Ti$_2$Nb$_3$Ge$_3$ (Cmcm) / r2SCAN / net spin moment: 0.00 μ_B/atom
Ho2S3 (Pnma) / PBE (remark: 4f moments left out) / net spin moment: 0.00 μ_B/atom
KCuO (I4/mmm) / r2SCAN+rVV10 / net spin moment: 0.00 μ_B/atom
Er$_2$Mg$_3$Sb$_4$ (P$\bar{3}$m1) / r2SCAN (remark: 4f moments left out) / net spin moment: 0.00 μ_B/atom
YbAu$_2$ (I4/mmm) / r2SCAN / net spin moment: 0.00 μ_B/atom
PrFeSi2 (Cmcm) / PBE (remark: 4f moments left out) / net spin moment: 0.00 μ_B/atom
CrSbF$_8$ (C2/c) / r2SCAN+U+rVV10 (remark: the magnetic order is undecided) / net spin moment: 0.30 μ_B/atom
Li$_4$Mn$_4$NiAs$_4$ (Cm) / r2SCAN / net spin moment: 0.00 μ_B/atom
Tl$_2$Hf(BO$_3$)$_2$ (R$\bar{3}$m) / r2SCAN+rVV10 / net spin moment: 0.00 μ_B/atom
Tl2Fe2Cr2O11 (R3m) / r2SCAN+U / net spin moment: 0.00 μ_B/atom
Sr4Ta2O9 (P-3m1) / PBE / net spin moment: 0.00 μ_B/atom
Rb2VO(P2O7) (Pnma) / r2SCAN+U (remark: the magnetic order is undecided) / net spin moment: 0.08 μ_B/atom